TiTaAl4 in Imma, No. 74, (100) in-plane biaxial strain of +2.4%, no out-of-plane cell relaxation by SevenNet-0 (machine-learned potential) => E_strain 13.02 meV atom⁻¹, average of the two in-plane principal stresses (tension taken as positive) 5.215 GPa
defect chalcopyrite CdGa2Te4 in I-4, +0.75% uniaxial strain along [001] by DFT (PBEsol) => E_strain 0.150 meV atom⁻¹, σ_uniaxial (tensile > 0) 0.216 GPa